We ran ωB97M-V/SMD//B3LYP-D4 on hydrolytic cleavage of the silicon–oxygen bond of the SiO2 model compound Si(OH)3-OSi(OH)3 facilitated by aqueous H2SO4 (extra explicit H2O: 3, etchant: 1 mol/L, preassociated, mechanism: associative) (remark: this method missed its lab check) and found that its electronic energy of the reactant complex relative to the separated reactants is -70.6 kJ/mol, its electronic energy of the first transition state relative to the separated reactants (Si-O forms) is -20.2 kJ/mol, its electronic energy of the first intermediate relative to the separated reactants (adduct) is -22.9 kJ/mol, its electronic energy of the second transition state relative to the separated reactants (H transfer) is 7.7 kJ/mol, its electronic energy of the second intermediate relative to the separated reactants (adduct) is -1.0 kJ/mol and its electronic energy of the third transition state relative to the separated reactants (Si-O breaks and H transfer) is 5.8 kJ/mol.
We ran ωB97M-V/SMD//B3LYP-D4 on the aqueous cleavage of the Si-Si bond of SiH3-SiH3 (a cluster model of silicon) by water (helped by ethylenediamine) (plus 3 explicit H2O, etchant conc. 1 M, proceeding associatively) (remark: this method missed its lab check) and found that its electronic energy of the reactant complex relative to the separated reactants is -16.8 kJ/mol, its electronic energy of the first transition state relative to the separated reactants (Si-O forms and H transfer) is 14.7 kJ/mol, its electronic energy of the first intermediate relative to the separated reactants (adduct) is 5.5 kJ/mol, its electronic energy of the second transition state relative to the separated reactants (Si-Si breaks) is 15.1 kJ/mol, its electronic energy of the second intermediate relative to the separated reactants (with the bond broken and a new group on the center) is 1.9 kJ/mol and its electronic energy of the third transition state relative to the separated reactants (H transfer) is 6.6 kJ/mol.
We ran ωB97M-V/SMD//B3LYP-D4 on the aqueous-phase scission of the Si-C linkage by F⁻ in the SiF3-CH3 cluster representing a low-κ organosilicate dielectric (plus 4 explicit H2O, etchant conc. 1 M, proceeding associatively) (remark: this method missed its lab check) and found that its electronic energy of the reactant complex relative to the separated reactants is -17.2 kJ/mol, its electronic energy of the first intermediate relative to the separated reactants (adduct) is -69.1 kJ/mol, its electronic energy of the second transition state relative to the separated reactants (Si-O forms) is -47.9 kJ/mol, its electronic energy of the second intermediate relative to the separated reactants (adduct) is -57.1 kJ/mol, its electronic energy of the third transition state relative to the separated reactants (Si-C breaks and H transfer) is 57.8 kJ/mol and its electronic energy of the product complex relative to the separated reactants is -164.3 kJ/mol.
We ran ωB97M-V/SMD//B3LYP-D4 on the aqueous cleavage of the Sb-O bond of Sb(OH)2-OSb(OH)2 (a cluster model of the native oxide of a III-V compound of Sb) by F⁻ (plus 3 explicit H2O, etchant conc. 1 M, proceeding associatively) (remark: this method missed its lab check) and found that its electronic energy of the reactant complex relative to the separated reactants is -56.2 kJ/mol, its electronic energy of the first transition state relative to the separated reactants (Sb-F forms) is -47.2 kJ/mol, its electronic energy of the first intermediate relative to the separated reactants (adduct) is -55.2 kJ/mol, its electronic energy of the second transition state relative to the separated reactants (2 H transfers) is -2.4 kJ/mol, its electronic energy of the second intermediate relative to the separated reactants (adduct) is -18.3 kJ/mol and its electronic energy of the third transition state relative to the separated reactants (H transfer) is -3.1 kJ/mol.
When Hf–O bond cleavage in Hf(OH)3-OHf(OH)3 (a cluster model of HfO2) by OH⁻ in aqueous solution (extra explicit H2O: 4, etchant: 1 mol/L, reaction type: hydrolysis) is calculated with ωB97M-V/SMD//B3LYP-D4 (remark: this method missed its lab check; includes the metal's uptake of water; the metal may hold too few waters; forms with a further bridge, which can be much lower, were left out), the electronic energy of the reactant complex relative to the separated reactants is -211.9 kJ/mol, the electronic energy of the transition state relative to the separated reactants (Hf-O breaks) is -160.0 kJ/mol and the electronic energy of the product complex relative to the separated reactants is -184.5 kJ/mol.
We ran ωB97M-V/SMD//B3LYP-D4 on the aqueous oxidation of the Si-H bond of Si(SiH3)(CH3)(OH)-H (a cluster model of silicon with carbon) by HO2⁻ (1 M etchant, +3 explicit H2O, multi-step oxidation) (remark: this method missed its lab check) and found that its electronic energy of the reactant complex relative to the separated reactants is -60.1 kJ/mol, its electronic energy of the intermediate relative to the separated reactants (adduct) is -47.8 kJ/mol, its electronic energy of the second transition state relative to the separated reactants (H-O forms, Si-H breaks, O-O breaks and H transfer) is 2.9 kJ/mol and its electronic energy of the product complex relative to the separated reactants is -509.7 kJ/mol.
We ran ωB97M-V/SMD//B3LYP-D4 on Si-H scission by H3PO4 (aq., Si(SiH3)3-H cluster for Si) (direct reaction in 1 M etchant without forming an adduct, 3 extra explicit solvent waters) (remark: this method missed its lab check) and found that its electronic energy of the reactant complex relative to the separated reactants is -29.4 kJ/mol, its electronic energy of the transition state relative to the separated reactants (Si-O forms, Si-H breaks and 2 H transfers) is 78.2 kJ/mol and its electronic energy of the product complex relative to the separated reactants is -53.6 kJ/mol.
When Ge-H oxidation of Ge(OH)3-H by CH3COOOH(aq) (1 M etchant, +3 explicit H2O, multi-step oxidation) is calculated with ωB97M-V/SMD//B3LYP-D4 (remark: this method missed its lab check), the electronic energy of the reactant complex relative to the separated reactants is -44.9 kJ/mol, the electronic energy of the first transition state relative to the separated reactants (Ge-O forms and 2 H transfers) is 2.6 kJ/mol, the electronic energy of the intermediate relative to the separated reactants (adduct) is -15.0 kJ/mol and the electronic energy of the product complex relative to the separated reactants is -427.2 kJ/mol.
We ran ωB97M-V/SMD//B3LYP-D4 on the wet-etch step in which HF in water breaks the Si-C bond of the SiCN cluster model Si(NH2)3-CH2SiH3 (plus 3 explicit H2O, etchant conc. 1 M, proceeding associatively) (remark: this method missed its lab check) and found that its electronic energy of the reactant complex relative to the separated reactants is -62.9 kJ/mol, its electronic energy of the first transition state relative to the separated reactants (Si-F forms) is -53.6 kJ/mol, its electronic energy of the first intermediate relative to the separated reactants (adduct) is -120.1 kJ/mol, its electronic energy of the second transition state relative to the separated reactants (Si-O forms and H transfer) is -30.6 kJ/mol, its electronic energy of the second intermediate relative to the separated reactants (adduct) is -125.8 kJ/mol and its electronic energy of the third transition state relative to the separated reactants (Si-C breaks and H transfer) is 0.3 kJ/mol.
We ran ωB97M-V/SMD//B3LYP-D4 on the two-HF pathway for Zr–O cleavage in the Zr(OH)3-OZr(OH)3 model of ZrO2 in aqueous solution (route starting with metal binding of the new group, in 1 M pre-associated etchant with 3 extra explicit solvent waters) (remark: this method missed its lab check; includes the metal's uptake of water; the metal may hold too few waters; forms with a further bridge, which can be much lower, were left out) and found that its electronic energy of the reactant complex relative to the separated reactants is -159.1 kJ/mol, its electronic energy of the first transition state relative to the separated reactants (Zr-F forms and H transfer) is -128.1 kJ/mol, its electronic energy of the first intermediate relative to the separated reactants (with the bond whole and a new group other than water on the metal) is -219.7 kJ/mol, its electronic energy of the second transition state relative to the separated reactants (Zr-F forms and 2 H transfers) is -179.3 kJ/mol, its electronic energy of the second intermediate relative to the separated reactants (with the bond whole and a new group other than water on the metal) is -268.5 kJ/mol and its electronic energy of the third transition state relative to the separated reactants (2 H transfers) is -206.2 kJ/mol.
When the aqueous oxidation of the Si-Si bond of Si(OSiH3)2(SiH3)-SiH3 (a cluster model of silicon under its native oxide) by HO2⁻ (3 further explicit waters, etchant at 1 mol/L, multistep oxidation) is calculated with ωB97M-V/SMD//B3LYP-D4 (remark: this method missed its lab check), the electronic energy of the reactant complex relative to the separated reactants is -46.5 kJ/mol, the electronic energy of the intermediate relative to the separated reactants (adduct) is -84.3 kJ/mol, the electronic energy of the second transition state relative to the separated reactants (Si-O forms, Si-Si breaks and O-O breaks) is -54.8 kJ/mol and the electronic energy of the product complex relative to the separated reactants is -621.7 kJ/mol.
We ran ωB97M-V/SMD//B3LYP-D4 on aqueous-phase rupture of the Si–O linkage by the HF2⁻ ion in titanium silicate modeled as the cluster Si(OH)3-OTi(OH)3 (plus 3 explicit H2O, etchant conc. 1 M, proceeding associatively) (remark: this method missed its lab check; includes the metal's uptake of water; the metal may hold too few waters; forms with a further bridge, which can be much lower, were left out) and found that its electronic energy of the reactant complex relative to the separated reactants is -81.3 kJ/mol, its electronic energy of the first transition state relative to the separated reactants (Si-F forms and H transfer) is -41.5 kJ/mol, its electronic energy of the intermediate relative to the separated reactants (adduct) is -59.9 kJ/mol, its electronic energy of the second transition state relative to the separated reactants (Si-O breaks) is -39.8 kJ/mol and its electronic energy of the product complex relative to the separated reactants is -68.3 kJ/mol.
We ran ωB97M-V/SMD//B3LYP-D4 on the wet-etch step in which HF in water breaks the Si-O bond of the SiO2 cluster model Si(OH)3-OSiH3 (plus 2 explicit H2O, etchant conc. 1 M, proceeding associatively) (remark: this method missed its lab check) and found that its electronic energy of the reactant complex relative to the separated reactants is -34.7 kJ/mol, its electronic energy of the first transition state relative to the separated reactants (Si-F forms and 2 H transfers) is -3.6 kJ/mol, its electronic energy of the first intermediate relative to the separated reactants (adduct) is -22.3 kJ/mol, its electronic energy of the second transition state relative to the separated reactants (H transfer) is -23.2 kJ/mol, its electronic energy of the second intermediate relative to the separated reactants (adduct) is -30.8 kJ/mol and its electronic energy of the third transition state relative to the separated reactants (Si-O breaks) is -27.6 kJ/mol.
When the aqueous etch step in which water, assisted by H3PO4, cleaves the Si-Si bond of the Si cluster model SiH(SiH3)(OH)-SiH3 (plus 3 explicit H2O, etchant conc. 1 M, proceeding associatively) is calculated with ωB97M-V/SMD//B3LYP-D4 (remark: this method missed its lab check), the electronic energy of the reactant complex relative to the separated reactants is -39.7 kJ/mol, the electronic energy of the first transition state relative to the separated reactants (Si-O forms and H transfer) is 34.6 kJ/mol, the electronic energy of the intermediate relative to the separated reactants (adduct) is 33.5 kJ/mol, the electronic energy of the second transition state relative to the separated reactants (Si-Si breaks and 2 H transfers) is 49.2 kJ/mol and the electronic energy of the product complex relative to the separated reactants is -122.8 kJ/mol.
We ran ωB97M-V/SMD//B3LYP-D4 on the aqueous cleavage of the Hf-O bond of Hf(OH)3-OHf(OH)3 (a cluster model of HfO2) by H2O2 (keeping its O-O bond) (3 further explicit waters, etchant at 1 mol/L, a path on which the metal first binds the new group) (remark: this method missed its lab check; includes the metal's uptake of water; the metal may hold too few waters; forms with a further bridge, which can be much lower, were left out) and found that its electronic energy of the reactant complex relative to the separated reactants is -137.2 kJ/mol, its electronic energy of the first transition state relative to the separated reactants (Hf-O forms) is -118.4 kJ/mol, its electronic energy of the first intermediate relative to the separated reactants (with the bond whole and a new group other than water on the metal) is -147.0 kJ/mol, its electronic energy of the second transition state relative to the separated reactants (H transfer) is -137.2 kJ/mol, its electronic energy of the second intermediate relative to the separated reactants (with the bond whole and a new group other than water on the metal) is -169.8 kJ/mol and its electronic energy of the third transition state relative to the separated reactants (Hf-O forms and 2 H transfers) is -131.5 kJ/mol.
We ran ωB97M-V/SMD//B3LYP-D4 on solution-phase Si–F scission by H3PO4 (halogen-etched silicon model cluster Si(SiH3)3–F, water as solvent) (plus 3 explicit H2O, etchant conc. 1 M, proceeding associatively) (remark: this method missed its lab check) and found that its electronic energy of the reactant complex relative to the separated reactants is -42.3 kJ/mol, its electronic energy of the first transition state relative to the separated reactants (Si-O forms and H transfer) is -17.4 kJ/mol, its electronic energy of the intermediate relative to the separated reactants (adduct) is -17.0 kJ/mol, its electronic energy of the second transition state relative to the separated reactants (Si-F breaks and H transfer) is -3.1 kJ/mol and its electronic energy of the product complex relative to the separated reactants is -31.8 kJ/mol.
We ran ωB97M-V/SMD//B3LYP-D4 on the aqueous oxidation of the Si-H bond of Si(GeH3)2(OH)-H (a cluster model of SiGe) by peracetic acid (3 further explicit waters, etchant at 1 mol/L, multistep oxidation) (remark: this method missed its lab check) and found that its electronic energy of the reactant complex relative to the separated reactants is -39.7 kJ/mol, its electronic energy of the first transition state relative to the separated reactants (Si-O forms and 2 H transfers) is 12.2 kJ/mol, its electronic energy of the first intermediate relative to the separated reactants (adduct) is 8.3 kJ/mol, its electronic energy of the second transition state relative to the separated reactants (2 H transfers) is 11.0 kJ/mol, its electronic energy of the second intermediate relative to the separated reactants (adduct) is -24.1 kJ/mol and its electronic energy of the third transition state relative to the separated reactants (H-O forms, Si-H breaks, O-O breaks and 3 H transfers) is 48.0 kJ/mol.
When the aqueous-phase hydrolysis of the Si-O linkage by H3O⁺ in the Si(OH)F2-OSiH3 cluster representing SiO2 (plus 3 explicit H2O, etchant conc. 1 M, proceeding associatively) is calculated with ωB97M-V/SMD//B3LYP-D4 (remark: this method missed its lab check; probably too high, as the hydronium must stay beside the bond), the electronic energy of the reactant complex relative to the separated reactants is -29.3 kJ/mol, the electronic energy of the first transition state relative to the separated reactants (Si-O forms) is -15.3 kJ/mol, the electronic energy of the first intermediate relative to the separated reactants (adduct) is -20.0 kJ/mol, the electronic energy of the second transition state relative to the separated reactants (H transfer) is 8.4 kJ/mol, the electronic energy of the second intermediate relative to the separated reactants (adduct) is 3.6 kJ/mol and the electronic energy of the third transition state relative to the separated reactants (H transfer) is 5.3 kJ/mol.
We ran ωB97M-V/SMD//B3LYP-D4 on neutral Sc–O bond hydrolysis in Sc(OH)2(H2O)–OSc(OH)2(H2O) (Sc2O3 cluster model) in water (extra explicit H2O: 3, medium: pure water, reaction: hydrolysis) (remark: this method missed its lab check; includes the metal's uptake of water; the metal may hold too few waters; forms with a further bridge, which can be much lower, were left out) and found that its electronic energy of the reactant complex relative to the separated reactants is -126.4 kJ/mol, its electronic energy of the transition state relative to the separated reactants (Sc-O breaks) is -79.4 kJ/mol and its electronic energy of the product complex relative to the separated reactants is -104.8 kJ/mol.
When the aqueous-phase reaction Ge(SiH3)2(OH)-GeH3 + OH⁻ (Ge–Ge cleavage, SiGe cluster model) (plus 3 explicit H2O, etchant conc. 1 M, proceeding associatively) is calculated with ωB97M-V/SMD//B3LYP-D4 (remark: this method missed its lab check), the electronic energy of the reactant complex relative to the separated reactants is -54.4 kJ/mol, the electronic energy of the first transition state relative to the separated reactants (Ge-O forms and H transfer) is -28.3 kJ/mol, the electronic energy of the first intermediate relative to the separated reactants (adduct) is -38.9 kJ/mol, the electronic energy of the second transition state relative to the separated reactants (Ge-Ge breaks) is 26.8 kJ/mol, the electronic energy of the second intermediate relative to the separated reactants (with the bond broken and a new group on the center) is -11.3 kJ/mol and the electronic energy of the third transition state relative to the separated reactants (H transfer) is 33.7 kJ/mol.
When aqueous-phase Ga–P bond scission in the GaP cluster model Ga(OH)2(H2O)-PH2 by CH3COOH (plus 3 explicit H2O, etchant conc. 1 M, route beginning with attachment of the incoming group to the metal) is calculated with ωB97M-V/SMD//B3LYP-D4 (remark: this method missed its lab check; includes the metal's uptake of water; the metal may hold too few waters), the electronic energy of the reactant complex relative to the separated reactants is -69.8 kJ/mol, the electronic energy of the first transition state relative to the separated reactants (Ga-O forms) is -43.6 kJ/mol, the electronic energy of the first intermediate relative to the separated reactants (with the bond whole and a new group other than water on the metal) is -85.8 kJ/mol, the electronic energy of the second transition state relative to the separated reactants (H transfer) is -4.0 kJ/mol, the electronic energy of the second intermediate relative to the separated reactants (with the bond whole and a new group other than water on the metal) is -57.8 kJ/mol and the electronic energy of the third transition state relative to the separated reactants (Ga-P breaks) is -59.2 kJ/mol.
We ran ωB97M-V/SMD//B3LYP-D4 on ethylenediamine-mediated aqueous Si–N bond hydrolysis in the Si(OH)3-NHSiH3 cluster model of SiN_x (plus 3 explicit H2O, etchant conc. 1 M, proceeding associatively) (remark: this method missed its lab check) and found that its electronic energy of the reactant complex relative to the separated reactants is -63.9 kJ/mol, its electronic energy of the first transition state relative to the separated reactants (Si-O forms and H transfer) is -16.2 kJ/mol, its electronic energy of the first intermediate relative to the separated reactants (adduct) is -44.0 kJ/mol, its electronic energy of the second transition state relative to the separated reactants (H transfer) is -3.3 kJ/mol, its electronic energy of the second intermediate relative to the separated reactants (adduct) is -53.1 kJ/mol and its electronic energy of the third transition state relative to the separated reactants (Si-N breaks) is -47.2 kJ/mol.
When the oxidation of the Si–H bond in SiH3-H by HO2⁻ in water (1 M etchant, +3 explicit H2O, multi-step oxidation) is calculated with ωB97M-V/SMD//B3LYP-D4 (remark: this method missed its lab check), the electronic energy of the reactant complex relative to the separated reactants is -12.9 kJ/mol, the electronic energy of the first transition state relative to the separated reactants (Si-O forms) is -11.0 kJ/mol, the electronic energy of the intermediate relative to the separated reactants (adduct) is -27.7 kJ/mol, the electronic energy of the second transition state relative to the separated reactants (H-O forms, Si-H breaks, O-O breaks and H transfer) is 38.7 kJ/mol and the electronic energy of the product complex relative to the separated reactants is -476.0 kJ/mol.
When the aqueous cleavage of the Si-O bond of Si(OSiH3)(OH)F-OSiH3 (a cluster model of SiO2) by F⁻ (3 further explicit waters, etchant at 1 mol/L, associative path) is calculated with ωB97M-V/SMD//B3LYP-D4 (remark: this method missed its lab check), the electronic energy of the reactant complex relative to the separated reactants is -56.5 kJ/mol, the electronic energy of the first transition state relative to the separated reactants (Si-F forms) is -57.1 kJ/mol, the electronic energy of the intermediate relative to the separated reactants (adduct) is -78.7 kJ/mol, the electronic energy of the second transition state relative to the separated reactants (Si-O breaks) is -9.2 kJ/mol and the electronic energy of the product complex relative to the separated reactants is -73.3 kJ/mol.
We ran ωB97M-V/SMD//B3LYP-D4 on Ge-H scission by HF (aq., Ge(SiH3)2F-H cluster for SiGe) (plus 3 explicit H2O, etchant conc. 1 M, proceeding associatively) (remark: this method missed its lab check) and found that its electronic energy of the reactant complex relative to the separated reactants is -29.6 kJ/mol, its electronic energy of the first transition state relative to the separated reactants (Ge-F forms and H transfer) is -14.3 kJ/mol, its electronic energy of the intermediate relative to the separated reactants (adduct) is -14.2 kJ/mol, its electronic energy of the second transition state relative to the separated reactants (Ge-H breaks and H transfer) is 79.9 kJ/mol and its electronic energy of the product complex relative to the separated reactants is -37.5 kJ/mol.
When neutral In–O bond hydrolysis in In(OH)2(H2O)–OIn(OH)2(H2O) (In2O3 cluster model) in water (extra explicit H2O: 3, medium: pure water, reaction: hydrolysis) is calculated with ωB97M-V/SMD//B3LYP-D4 (remark: this method missed its lab check; includes the metal's uptake of water; the metal may hold too few waters; forms with a further bridge, which can be much lower, were left out), the electronic energy of the reactant complex relative to the separated reactants is -101.8 kJ/mol, the electronic energy of the transition state relative to the separated reactants (In-O breaks) is -64.2 kJ/mol and the electronic energy of the product complex relative to the separated reactants is -70.2 kJ/mol.
When the scission of the Si-N bond of Si(NH2)2(OH)-N(SiH3)2 (a Si3N4 model cluster) by OH⁻ in aqueous solution (plus 3 explicit H2O, etchant conc. 1 M, proceeding associatively) is calculated with ωB97M-V/SMD//B3LYP-D4 (remark: this method missed its lab check), the electronic energy of the reactant complex relative to the separated reactants is -78.5 kJ/mol, the electronic energy of the first transition state relative to the separated reactants (Si-O forms) is -21.7 kJ/mol, the electronic energy of the intermediate relative to the separated reactants (adduct) is -65.4 kJ/mol, the electronic energy of the second transition state relative to the separated reactants (Si-N breaks) is -29.1 kJ/mol and the electronic energy of the product complex relative to the separated reactants is -89.9 kJ/mol.
We ran ωB97M-V/SMD//B3LYP-D4 on Si–O bond cleavage by HF in the low-k organosilicate cluster model Si(OSiH3)(CH3)2-OSiH3 in aqueous solution (plus 3 explicit H2O, etchant conc. 1 M, proceeding associatively) (remark: this method missed its lab check) and found that its electronic energy of the reactant complex relative to the separated reactants is -22.8 kJ/mol, its electronic energy of the first transition state relative to the separated reactants (Si-F forms and 2 H transfers) is 29.3 kJ/mol, its electronic energy of the intermediate relative to the separated reactants (adduct) is 20.1 kJ/mol, its electronic energy of the second transition state relative to the separated reactants (Si-O breaks and 2 H transfers) is 27.1 kJ/mol and its electronic energy of the product complex relative to the separated reactants is -38.2 kJ/mol.
We ran ωB97M-V/SMD//B3LYP-D4 on the aqueous-phase hydrolysis of the Ge-O linkage by H3O⁺ in the Ge(OH)F2-OGe(OH)3 cluster representing GeO2 (plus 3 explicit H2O, etchant conc. 1 M, proceeding associatively) (remark: this method missed its lab check; probably too high, as the hydronium must stay beside the bond) and found that its electronic energy of the reactant complex relative to the separated reactants is -47.7 kJ/mol, its electronic energy of the first transition state relative to the separated reactants (Ge-O forms) is -42.8 kJ/mol, its electronic energy of the first intermediate relative to the separated reactants (adduct) is -64.1 kJ/mol, its electronic energy of the second transition state relative to the separated reactants (Ge-O forms) is -37.3 kJ/mol, its electronic energy of the second intermediate relative to the separated reactants (adduct) is -72.5 kJ/mol and its electronic energy of the third transition state relative to the separated reactants (H transfer) is -59.6 kJ/mol.
When the aqueous cleavage of the Si-O bond of Si(CH3)2F-OSiH3 (a cluster model of a low-k organosilicate) by HF with H3O⁺ (3 further explicit waters, etchant at 1 mol/L, its parts already together, direct path with no adduct) is calculated with ωB97M-V/SMD//B3LYP-D4 (remark: this method missed its lab check), the electronic energy of the reactant complex relative to the separated reactants is -28.1 kJ/mol, the electronic energy of the transition state relative to the separated reactants (Si-F forms, Si-O breaks and 3 H transfers) is 21.5 kJ/mol and the electronic energy of the product complex relative to the separated reactants is -43.1 kJ/mol.
When the reaction of the HF2⁻ ion with GeH(SiH3)(OH)-H (a cluster model of SiGe) in water that breaks the Ge-H bond (plus 3 explicit H2O, etchant conc. 1 M, proceeding associatively) is calculated with ωB97M-V/SMD//B3LYP-D4 (remark: this method missed its lab check), the electronic energy of the reactant complex relative to the separated reactants is -33.6 kJ/mol, the electronic energy of the first transition state relative to the separated reactants (Ge-F forms and 2 H transfers) is 0.0 kJ/mol, the electronic energy of the intermediate relative to the separated reactants (adduct) is -20.8 kJ/mol, the electronic energy of the second transition state relative to the separated reactants (Ge-H breaks and H transfer) is 57.1 kJ/mol and the electronic energy of the product complex relative to the separated reactants is -51.3 kJ/mol.
We ran ωB97M-V/SMD//B3LYP-D4 on the aqueous oxidation of the Ge-H bond of GeH2(SiH3)-H (a cluster model of SiGe) by H2O2 (3 further explicit waters, etchant at 1 mol/L, one-step oxidation) (remark: this method missed its lab check) and found that its electronic energy of the reactant complex relative to the separated reactants is -16.9 kJ/mol and its electronic energy of the product complex relative to the separated reactants is -389.3 kJ/mol.